Relaxed structures from a DFT study of Se on Si's site at the 90° Shockley partial in Si (Fd-3m)

They can include metastable forms and reference structures, such as a clean host or a free molecule. Learned potentials proposed many of the starting structures, and made any amorphous part.

The defect in the dipole's cell (SeSi575, charge +2), relaxed in r2SCAN:
576
Lattice="18.8433 -18.9121 -0.0004 21.0148 18.9121 -0.0003 0 0 15.3992" pbc="T T T"
Si 16.444 -12.996 0.037
Si 23.086 -12.98 0.042
Si 18.664 -12.207 0.034
Si 25.26 -12.14 0.04
Si 11.927 -9.851 0.027
Si 7.475 -6.649 0.045
Si 9.706 -5.787 0.042
Si 35.872 0.399 0.015
Si 30.664 3.452 0.022
Si 30.693 5.846 0.019
Si 32.936 6.66 0.032
Si 26.25 9.064 -0.001
Si 28.487 9.867 0.027
Si 15.18 12.154 0.036
Si 21.765 12.202 0.025
Si 17.366 12.95 0.013
Si 23.976 12.997 0.038
Si 17.309 15.297 0.003
Si 21.01 -16.147 0.087
Si 16.548 -15.358 0.076
Si 9.698 -3.371 0.063
Si 31.908 -2.921 0.096
Si 5.077 -2.745 0.097
Si 38.07 -0.427 0.133
Si 35.344 2.732 0.09
Si 8.642 2.9 0.127
Si 4.343 3.577 0.094
Si 23.884 15.356 0.074
Si 19.473 16.128 0.064
Si 4.745 -0.391 0.246
Si 2.49 0.408 0.167
Si 32.231 -0.657 0.511
Si 9.088 0.622 0.527
Si 11.356 0.628 1.424
Si 15.739 -0.398 1.696
Si 28.93 -0.431 1.747
Si 24.664 0.407 1.727
Si 13.148 -3.475 1.823
Si 19.894 -3.549 1.837
Si 26.47 -3.539 1.847
Si 15.448 -2.744 1.823
Si 22.13 -2.739 1.834
Se 34.586 -0.571 1.82
Si 22.402 -0.389 1.77
Si 18 0.391 1.763
Si 18.276 2.74 1.823
Si 24.951 2.754 1.84
Si 11.77 2.911 1.785
Si 20.511 3.547 1.838
Si 13.984 3.595 1.808
Si 14.047 5.934 1.848
Si 15.268 -9.872 1.922
Si 21.95 -9.836 1.92
Si 28.518 -9.792 1.874
Si 17.506 -9.078 1.914
Si 24.148 -9.022 1.915
Si 30.733 -6.778 1.873
Si 17.548 -6.708 1.877
Si 24.176 -6.674 1.881
Si 13.084 -5.856 1.876
Si 19.783 -5.911 1.873
Si 26.387 -5.887 1.868
Si 28.691 -2.787 1.878
Si 27.243 3.5 1.851
Si 20.624 5.905 1.873
Si 27.319 5.877 1.89
Si 16.255 6.695 1.871
Si 22.855 6.7 1.883
Si 9.683 6.803 1.864
Si 16.282 9.038 1.911
Si 22.897 9.062 1.917
Si 11.901 9.814 1.871
Si 18.479 9.839 1.915
Si 25.126 9.851 1.928
Si 18.456 12.193 1.95
Si 17.697 -16.142 2.001
Si 19.896 -15.345 2.004
Si 19.785 -12.99 1.963
Si 15.271 -12.259 1.952
Si 21.984 -12.191 1.96
Si 10.809 -9.026 1.951
Si 10.827 -6.621 1.954
Si 32.928 -6.019 1.98
Si 6.321 -5.883 1.975
Si 6.251 -3.511 2.01
Si 35.058 -2.957 1.961
Si 8.471 -2.647 2.023
Si 31.705 2.667 2.012
Si 5.437 2.771 2.029
Si 34.051 3.393 1.986
Si 7.565 3.665 2.039
Si 34.045 5.815 1.96
Si 7.504 5.997 1.969
Si 29.576 6.645 1.955
Si 29.6 9.045 1.954
Si 25.111 12.219 1.959
Si 20.654 12.982 1.958
Si 20.563 15.334 1.994
Si 22.751 16.147 2.007
Si 32.867 -3.687 2.07
Si 1.435 -0.405 2.091
Si 39.048 0.417 2.073
Si 5.807 0.425 2.197
Si 31.111 0.371 2.256
Si 8.086 -0.31 2.386
Si 12.372 -0.305 3.419
Si 14.665 0.403 3.596
Si 27.812 0.375 3.634
Si 12.027 -2.648 3.739
Si 19.075 -0.405 3.695
Si 25.597 -0.392 3.703
Si 21.328 0.406 3.705
Si 14.99 2.747 3.724
Si 10.77 3.761 3.736
Si 18.623 -9.857 3.843
Si 25.221 -9.822 3.843
Si 14.159 -9.059 3.842
Si 20.841 -9.06 3.838
Si 27.418 -9.048 3.801
Si 14.194 -6.675 3.804
Si 20.873 -6.7 3.803
Si 27.419 -6.728 3.791
Si 29.639 -6.056 3.792
Si 16.448 -5.909 3.796
Si 23.087 -5.894 3.8
Si 29.646 -3.751 3.785
Si 16.549 -3.544 3.754
Si 23.183 -3.54 3.766
Si 18.81 -2.756 3.758
Si 25.4 -2.746 3.761
Si 28.302 2.699 3.815
Si 21.594 2.757 3.761
Si 17.213 3.533 3.752
Si 23.851 3.551 3.77
Si 17.319 5.889 3.792
Si 23.959 5.913 3.805
Si 10.774 6.066 3.777
Si 12.993 6.742 3.777
Si 19.533 6.692 3.802
Si 26.21 6.687 3.821
Si 19.572 9.05 3.836
Si 12.997 9.064 3.799
Si 15.2 9.82 3.843
Si 21.786 9.843 3.847
Si 21.005 -16.151 3.937
Si 16.526 -15.377 3.908
Si 16.427 -13.01 3.88
Si 23.078 -12.99 3.891
Si 18.651 -12.22 3.878
Si 25.251 -12.156 3.888
Si 11.922 -9.86 3.87
Si 7.476 -6.651 3.895
Si 9.707 -5.788 3.891
Si 9.7 -3.372 3.912
Si 5.076 -2.747 3.947
Si 37.924 -0.432 3.948
Si 35.302 2.731 3.907
Si 4.339 3.571 3.943
Si 30.675 5.833 3.911
Si 32.924 6.645 3.886
Si 26.249 9.065 3.851
Si 28.488 9.864 3.88
Si 15.175 12.152 3.901
Si 21.764 12.202 3.882
Si 17.345 12.986 3.874
Si 23.976 12.995 3.889
Si 23.883 15.354 3.927
Si 19.457 16.139 3.925
Si 31.764 -2.865 3.989
Si 2.49 0.407 4.022
Si 8.644 2.9 3.976
Si 30.63 3.435 3.957
Si 17.281 15.349 3.956
Si 4.746 -0.392 4.1
Si 35.664 0.392 4.075
Si 31.17 -0.619 4.415
Si 9.091 0.622 4.376
Si 11.359 0.629 5.273
Si 28.954 -0.643 5.376
Si 15.74 -0.399 5.547
Si 18.002 0.389 5.616
Si 24.584 0.423 5.639
Si 11.77 2.911 5.635
Si 28.514 -9.796 5.724
Si 30.731 -6.791 5.727
Si 17.553 -6.698 5.727
Si 24.147 -6.706 5.73
Si 13.085 -5.858 5.725
Si 19.786 -5.907 5.724
Si 26.351 -5.942 5.713
Si 26.397 -3.611 5.689
Si 13.15 -3.477 5.672
Si 19.891 -3.548 5.69
Si 28.603 -2.93 5.681
Si 15.449 -2.745 5.673
Si 22.123 -2.74 5.691
Si 22.353 -0.387 5.655
Si 18.277 2.738 5.674
Si 24.926 2.764 5.709
Si 20.511 3.545 5.691
Si 27.213 3.525 5.736
Si 13.984 3.596 5.657
Si 14.046 5.935 5.698
Si 20.624 5.904 5.723
Si 16.254 6.694 5.721
Si 22.855 6.699 5.735
Si 9.682 6.8 5.715
Si 11.899 9.806 5.725
Si 17.674 -16.147 5.844
Si 19.878 -15.355 5.848
Si 13.078 -13.024 5.811
Si 19.772 -13 5.81
Si 15.305 -12.218 5.804
Si 21.972 -12.205 5.808
Si 21.935 -9.852 5.769
Si 15.286 -9.845 5.771
Si 17.519 -9.062 5.764
Si 10.81 -9.031 5.8
Si 24.131 -9.047 5.764
Si 10.829 -6.624 5.803
Si 32.909 -5.985 5.818
Si 6.323 -5.884 5.825
Si 34.15 3.511 5.846
Si 27.309 5.894 5.757
Si 7.503 5.995 5.819
Si 29.568 6.654 5.827
Si 16.281 9.037 5.762
Si 22.898 9.06 5.767
Si 29.599 9.051 5.813
Si 18.475 9.846 5.761
Si 25.127 9.851 5.78
Si 18.447 12.202 5.799
Si 25.112 12.219 5.81
Si 20.646 12.994 5.807
Si 32.845 -3.652 5.891
Si 6.253 -3.513 5.859
Si 34.976 -2.775 5.865
Si 8.473 -2.648 5.872
Si 1.388 -0.409 5.913
Si 38.97 0.406 5.901
Si 31.917 2.684 5.873
Si 5.437 2.771 5.877
Si 7.565 3.664 5.887
Si 20.554 15.35 5.856
Si 22.747 16.15 5.855
Si 34.551 -0.44 5.974
Si 5.815 0.426 6.043
Si 8.092 -0.311 6.235
Si 32.276 0.349 6.207
Si 12.373 -0.305 7.269
Si 28.005 0.32 7.356
Si 14.666 0.404 7.448
Si 25.719 -0.398 7.497
Si 27.418 -6.732 7.641
Si 29.638 -6.055 7.642
Si 16.45 -5.907 7.648
Si 29.64 -3.751 7.619
Si 16.548 -3.543 7.607
Si 23.19 -3.535 7.62
Si 18.808 -2.756 7.613
Si 25.409 -2.744 7.606
Si 12.028 -2.648 7.589
Si 19.059 -0.404 7.561
Si 21.303 0.409 7.583
Si 14.989 2.749 7.575
Si 28.37 2.666 7.619
Si 21.586 2.759 7.621
Si 17.212 3.531 7.602
Si 23.841 3.559 7.636
Si 10.768 3.76 7.586
Si 17.319 5.886 7.64
Si 10.773 6.065 7.628
Si 12.993 6.739 7.629
Si 19.531 6.692 7.649
Si 16.447 -12.99 7.733
Si 23.075 -12.992 7.739
Si 18.664 -12.205 7.73
Si 25.249 -12.158 7.737
Si 11.926 -9.852 7.723
Si 18.632 -9.844 7.694
Si 25.219 -9.825 7.693
Si 14.165 -9.053 7.693
Si 20.847 -9.052 7.69
Si 27.417 -9.051 7.653
Si 14.196 -6.671 7.655
Si 20.878 -6.694 7.655
Si 7.477 -6.648 7.748
Si 23.092 -5.891 7.651
Si 9.709 -5.789 7.741
Si 30.703 5.805 7.75
Si 23.955 5.919 7.663
Si 26.205 6.697 7.682
Si 32.938 6.659 7.737
Si 12.997 9.059 7.652
Si 19.571 9.051 7.681
Si 26.248 9.072 7.707
Si 15.195 9.83 7.687
Si 21.785 9.845 7.693
Si 28.488 9.869 7.736
Si 15.167 12.165 7.733
Si 21.763 12.204 7.725
Si 17.342 12.992 7.726
Si 23.975 12.999 7.736
Si 21 -16.151 7.78
Si 16.545 -15.351 7.766
Si 9.701 -3.372 7.761
Si 31.767 -2.879 7.829
Si 5.078 -2.745 7.792
Si 37.931 -0.405 7.839
Si 2.474 0.405 7.844
Si 35.344 2.759 7.776
Si 8.642 2.9 7.826
Si 30.702 3.389 7.778
Si 4.335 3.568 7.789
Si 17.251 15.344 7.772
Si 23.885 15.358 7.773
Si 19.426 16.154 7.775
Si 4.736 -0.392 7.929
Si 35.673 0.405 7.864
Si 31.32 -0.602 8.24
Si 9.092 0.622 8.225
Si 11.357 0.629 9.124
Si 29.062 -0.608 9.188
Si 15.735 -0.398 9.403
Si 24.672 0.407 9.45
Si 26.431 -3.583 9.534
Si 13.149 -3.475 9.524
Si 19.899 -3.543 9.543
Si 28.647 -2.893 9.52
Si 15.448 -2.744 9.525
Si 22.134 -2.736 9.543
Si 22.409 -0.387 9.488
Si 17.994 0.391 9.478
Si 18.271 2.74 9.528
Si 24.96 2.754 9.544
Si 11.769 2.912 9.486
Si 20.504 3.549 9.545
Si 13.983 3.597 9.509
Si 15.292 -9.838 9.622
Si 21.944 -9.842 9.62
Si 28.515 -9.796 9.575
Si 17.524 -9.055 9.615
Si 24.141 -9.035 9.614
Si 30.735 -6.788 9.576
Si 17.558 -6.692 9.579
Si 24.163 -6.692 9.58
Si 13.086 -5.856 9.576
Si 19.792 -5.902 9.577
Si 26.369 -5.922 9.562
Si 27.259 3.494 9.552
Si 14.044 5.937 9.552
Si 20.62 5.906 9.573
Si 27.328 5.873 9.592
Si 16.253 6.694 9.567
Si 22.849 6.704 9.587
Si 9.68 6.8 9.565
Si 16.281 9.036 9.601
Si 22.895 9.065 9.617
Si 11.899 9.809 9.576
Si 18.478 9.841 9.608
Si 25.123 9.858 9.631
Si 18.454 12.193 9.636
Si 17.697 -16.139 9.694
Si 19.893 -15.345 9.699
Si 13.087 -13.012 9.666
Si 19.785 -12.99 9.66
Si 15.315 -12.208 9.654
Si 21.982 -12.196 9.659
Si 10.813 -9.027 9.652
Si 10.829 -6.621 9.655
Si 32.916 -5.987 9.663
Si 6.32 -5.877 9.673
Si 32.864 -3.655 9.729
Si 6.253 -3.507 9.707
Si 34.994 -2.768 9.699
Si 8.473 -2.647 9.721
Si 39.05 0.416 9.734
Si 31.954 2.659 9.729
Si 5.432 2.771 9.726
Si 34.172 3.529 9.694
Si 7.561 3.663 9.737
Si 7.5 5.994 9.669
Si 29.587 6.636 9.663
Si 29.606 9.041 9.658
Si 25.11 12.225 9.658
Si 20.649 12.993 9.651
Si 20.557 15.348 9.683
Si 22.748 16.151 9.699
Si 1.433 -0.402 9.765
Si 34.621 -0.421 9.817
Si 5.801 0.424 9.884
Si 8.084 -0.31 10.079
Si 32.35 0.323 10.097
Si 12.367 -0.305 11.12
Si 28.075 0.327 11.2
Si 25.774 -0.392 11.343
Si 14.658 0.404 11.299
Si 12.026 -2.648 11.44
Si 19.085 -0.402 11.405
Si 21.345 0.406 11.42
Si 14.987 2.747 11.426
Si 10.767 3.761 11.436
Si 18.64 -9.837 11.545
Si 25.224 -9.819 11.544
Si 14.168 -9.048 11.544
Si 20.856 -9.045 11.541
Si 27.422 -9.042 11.503
Si 14.199 -6.667 11.506
Si 20.888 -6.687 11.506
Si 27.428 -6.721 11.491
Si 29.647 -6.041 11.491
Si 16.453 -5.903 11.498
Si 23.104 -5.882 11.502
Si 29.659 -3.735 11.468
Si 16.552 -3.54 11.457
Si 23.211 -3.526 11.469
Si 18.814 -2.753 11.463
Si 25.436 -2.733 11.455
Si 28.392 2.673 11.467
Si 21.597 2.759 11.463
Si 17.208 3.536 11.454
Si 23.855 3.55 11.469
Si 17.316 5.892 11.49
Si 23.96 5.913 11.504
Si 10.772 6.067 11.479
Si 12.99 6.747 11.482
Si 19.53 6.692 11.5
Si 26.21 6.688 11.515
Si 19.573 9.047 11.528
Si 12.994 9.07 11.507
Si 26.25 9.067 11.548
Si 15.201 9.817 11.531
Si 21.785 9.846 11.543
Si 21.004 -16.148 11.634
Si 16.565 -15.338 11.615
Si 16.46 -12.98 11.583
Si 23.08 -12.987 11.591
Si 18.675 -12.196 11.58
Si 25.253 -12.153 11.589
Si 11.93 -9.847 11.576
Si 7.474 -6.645 11.592
Si 9.707 -5.787 11.591
Si 9.698 -3.371 11.612
Si 5.078 -2.744 11.643
Si 35.798 0.427 11.634
Si 35.372 2.77 11.616
Si 30.726 3.388 11.618
Si 4.338 3.572 11.643
Si 30.715 5.807 11.598
Si 32.948 6.666 11.589
Si 28.487 9.872 11.574
Si 15.185 12.146 11.566
Si 21.765 12.204 11.571
Si 17.358 12.977 11.564
Si 23.976 13 11.587
Si 17.283 15.326 11.587
Si 23.886 15.358 11.619
Si 19.451 16.149 11.61
Si 31.798 -2.895 11.676
Si 38.016 -0.403 11.659
Si 2.496 0.41 11.702
Si 8.64 2.901 11.676
Si 4.748 -0.389 11.789
Si 31.387 -0.623 12.132
Si 9.083 0.623 12.074
Si 11.352 0.628 12.973
Si 29.127 -0.584 13.059
Si 15.738 -0.398 13.247
Si 22.437 -0.385 13.339
Si 17.999 0.392 13.315
Si 24.714 0.406 13.302
Si 11.767 2.91 13.335
Si 28.518 -9.786 13.427
Si 30.736 -6.758 13.437
Si 17.562 -6.689 13.428
Si 24.173 -6.683 13.432
Si 13.085 -5.856 13.427
Si 19.796 -5.898 13.426
Si 26.382 -5.908 13.413
Si 26.454 -3.57 13.388
Si 13.148 -3.475 13.374
Si 19.907 -3.54 13.392
Si 28.671 -2.86 13.368
Si 15.447 -2.744 13.374
Si 22.146 -2.732 13.391
Si 18.276 2.741 13.373
Si 24.959 2.757 13.387
Si 20.511 3.548 13.389
Si 27.247 3.505 13.383
Si 13.981 3.595 13.358
Si 14.045 5.934 13.398
Si 20.623 5.906 13.421
Si 27.322 5.881 13.434
Si 16.252 6.697 13.42
Si 22.855 6.7 13.432
Si 9.682 6.807 13.417
Si 11.898 9.83 13.433
Si 17.695 -16.139 13.55
Si 13.101 -13.006 13.518
Si 19.785 -12.989 13.513
Si 15.324 -12.202 13.503
Si 21.984 -12.192 13.511
Si 15.296 -9.833 13.473
Si 21.949 -9.838 13.471
Si 17.528 -9.052 13.465
Si 10.811 -9.025 13.502
Si 24.146 -9.027 13.465
Si 10.828 -6.62 13.505
Si 32.941 -6.024 13.5
Si 6.32 -5.881 13.523
Si 32.915 -3.706 13.545
Si 35.035 -2.797 13.508
Si 34.79 -0.437 13.547
Si 34.197 3.534 13.541
Si 7.504 6 13.52
Si 29.574 6.66 13.491
Si 16.281 9.04 13.456
Si 22.897 9.062 13.464
Si 29.6 9.056 13.497
Si 18.481 9.832 13.457
Si 25.126 9.851 13.477
Si 18.462 12.181 13.479
Si 25.111 12.221 13.507
Si 20.654 12.987 13.501
Si 20.568 15.341 13.524
Si 22.756 16.151 13.55
Si 19.894 -15.344 13.555
Si 6.25 -3.51 13.558
Si 8.47 -2.647 13.572
Si 1.445 -0.4 13.623
Si 39.063 0.418 13.584
Si 31.979 2.693 13.581
Si 5.436 2.773 13.578
Si 7.564 3.668 13.589
Si 5.807 0.427 13.744
Si 32.594 0.388 13.843
Si 8.085 -0.31 13.934
Si 12.369 -0.305 14.968
Si 28.143 0.345 15.086
Si 14.662 0.404 15.145
Si 19.076 -0.403 15.245
Si 25.815 -0.392 15.207
Si 27.453 -6.681 15.346
Si 16.45 -5.906 15.347
Si 29.685 -3.613 15.35
Si 16.55 -3.543 15.305
Si 23.216 -3.524 15.319
Si 18.811 -2.754 15.308
Si 25.446 -2.729 15.308
Si 12.025 -2.647 15.289
Si 21.33 0.407 15.252
Si 14.989 2.748 15.273
Si 28.366 2.701 15.302
Si 21.597 2.758 15.31
Si 17.212 3.535 15.301
Si 23.855 3.551 15.316
Si 10.768 3.76 15.286
Si 17.318 5.891 15.34
Si 10.774 6.065 15.328
Si 12.993 6.741 15.328
Si 12.998 9.062 15.349
Si 18.633 -9.845 15.396
Si 25.237 -9.801 15.395
Si 14.164 -9.053 15.393
Si 20.851 -9.048 15.391
Si 27.438 -9.013 15.355
Si 14.197 -6.671 15.356
Si 20.887 -6.689 15.355
Si 29.673 -5.953 15.354
Si 23.104 -5.88 15.351
Si 23.96 5.913 15.353
Si 19.533 6.693 15.35
Si 26.211 6.686 15.365
Si 19.572 9.05 15.383
Si 15.2 9.821 15.39
Si 21.787 9.843 15.393
